Simulation summary

With MS-PBEl, we obtain for MgYCuAsP (Cm, no. 8) a formation enthalpy of -0.90 eV per atom.